Computed values

At the DD-PBE0 on HSE06 geometries level, the point defect O<sub>i</sub> in ferroelectric orthorhombic hafnium oxide (charge +1, spin 1/2, about C1 symmetry, nucleus: O with 1 O at 1.32 Å and 2 Hf at 2.14 to 2.19 Å, part of the defect and with the most spin) (remark: this charge is never the stable one; the electron may be partly the host's own; the sign means little, as η is near 1) shows a quadrupole coupling eQVzz/h of ¹⁷O of -12.9 MHz.

According to r²SCAN on HSE06 geometries, Al on Ti's site next to a vacancy of O in anatase TiO2 [I41/amd] (charge +2, spin 1/2, about C1 symmetry, nucleus: O with 3 Ti at 1.93 to 1.99 Å, 2.71 Å from the atom with the most spin) (remark: the defect's images may have set the spin's place) has a quadrupole coupling eQVzz/h of ¹⁷O of -1.04 MHz and a net spin on the atom (in its Voronoi cell) of 0.050 electrons.

According to r²SCAN on HSE06 geometries, the O<sub>i</sub>–C<sub>Al</sub> pair in sapphire (alumina) (charge 0, spin 1/2, about C1 symmetry, nucleus: O with 4 Al at 1.82 to 2.08 Å, 2.23 Å from the atom with the most spin) (remark: this charge is never the stable one) has a quadrupole coupling eQVzz/h of ¹⁷O of -1.97 MHz and a net spin on the atom (in its Voronoi cell) of 0.060 electrons.

At the r²SCAN on HSE06 geometries level, the point defect Fe<sub>Zr</sub> in monoclinic zirconia [P2<sub>1</sub>/c] (charge +2, spin 3, about C1 symmetry, nucleus: O with 3 Zr at 2.15 to 2.24 Å, 2.94 Å from the atom with the most spin) shows a quadrupole coupling eQVzz/h of ¹⁷O of -11.4 MHz and a net spin on the atom (in its Voronoi cell) of 0.707 electrons.

At the r²SCAN on HSE06 geometries level, the P<sub>Si</sub>–C<sub>O</sub> pair in quartz (silica) [P3<sub>2</sub>21] (charge +1, spin 1, about C1 symmetry, nucleus: O with 2 Si at 1.60 to 1.62 Å, 2.79 Å from the atom with the most spin) shows a quadrupole coupling eQVzz/h of ¹⁷O of -5.00 MHz and a net spin on the atom (in its Voronoi cell) of 0.030 electrons.

According to r²SCAN on HSE06 geometries, the point defect As<sub>O</sub> in beta-gallium oxide [C2/m] (charge 0, spin 1/2, on the O site with 3 Ga at a mean 1.91 Å, about Cs symmetry, nucleus: O with 3 Ga at 1.84 to 1.96 Å, 3.2 Å from the atom with the most spin, mean of 2 alike) (remark: this charge is never the stable one) has a quadrupole coupling eQVzz/h of ¹⁷O of 6.55 MHz and a net spin on the atom (in its Voronoi cell) of 0.032 electrons.

At the HSE06 level, the point defect Va<sub>Si</sub> in zircon-type hafnium silicate (charge +1, spin 3/2, about Cs symmetry, nucleus: O with 1 O at 1.31 Å and 2 Hf at 2.21 to 2.84 Å, 6.54 Å from the atom with the most spin) (remark: this charge is never the stable one; a lower, rearranged state exists; the state is in doubt; the ground state is unsure; the sign means little, as η is near 1) shows a quadrupole coupling eQVzz/h of ¹⁷O of -14.0 MHz and a field-gradient asymmetry η of 0.98.

At the HSE06 level, Fe on Hf's site in HfZrO4 [Pc] (polar orthorhombic phase, Hf and Zr in alternate (001) planes, charge +2, spin 2, about C1 symmetry, nucleus: O with 1 Fe at 1.79 Å, 1 Zr at 2.53 Å and 1 Hf at 2.78 Å, 1.79 Å from the atom with the most spin) (remark: a lower, rearranged state exists; the ground state is unsure; the sign means little, as η is near 1) shows a quadrupole coupling eQVzz/h of ¹⁷O of 8.06 MHz and a field-gradient asymmetry η of 0.95.

At the r²SCAN on HSE06 geometries level, the point defect Fe<sub>Ga</sub> in InGaZnO<sub>4</sub> (IGZO) [P2/m] (Ga and Zn ordered in rows, charge 0, spin 5/2, about Cs symmetry, nucleus: O with 1 Ga at 1.87 Å, 2 Zn at 1.98 Å and 1 Fe at 2.17 Å, 2.17 Å from the atom with the most spin) (remark: the sign means little, as η is near 1) shows a quadrupole coupling eQVzz/h of ¹⁷O of -2.49 MHz.

According to r²SCAN on HSE06 geometries, Au on Zn's site in wurtzite ZnO [P63mc] (charge 0, spin 1/2, about Cs symmetry, nucleus: O with 4 Zn at 1.98 Å, 3.23 Å from the atom with the most spin) has a quadrupole coupling eQVzz/h of ¹⁷O of -0.49 MHz and a net spin on the atom (in its Voronoi cell) of 0.009 electrons.

According to r²SCAN on HSE06 geometries, the point defect Fe<sub>In</sub> in bixbyite indium oxide (charge +1, spin 2, on the In site with 6 O at a mean 2.19 Å, about C2 symmetry, nucleus: O with 1 Fe at 1.87 Å and 3 In at 2.29 to 2.39 Å, 1.87 Å from the atom with the most spin, mean of 2 alike) has a quadrupole coupling eQVzz/h of ¹⁷O of -5.16 MHz and a net spin on the atom (in its Voronoi cell) of 0.045 electrons.

According to r²SCAN on HSE06 geometries, the point defect O<sub>N</sub> in h-boron nitride [P6<sub>3</sub>/mmc] (at the measured lattice, charge 0, spin 1/2, about Cs symmetry, nucleus: O with 3 B at 1.44 to 1.61 Å, part of the defect, 1.61 Å from the atom with the most spin) has a quadrupole coupling eQVzz/h of ¹⁷O of 4.72 MHz and a net spin on the atom (in its Voronoi cell) of 0.055 electrons.

At the r²SCAN on HSE06 geometries level, the point defect P<sub>Si</sub> in sinoite (disilicon dinitride oxide) (charge -2, spin 1/2, about C1 symmetry, nucleus: O with 1 Si at 1.62 Å and 1 P at 1.63 Å, 1.63 Å from the atom with the most spin) (remark: this charge is never the stable one) shows a quadrupole coupling eQVzz/h of ¹⁷O of -5.21 MHz and a net spin on the atom (in its Voronoi cell) of 0.062 electrons.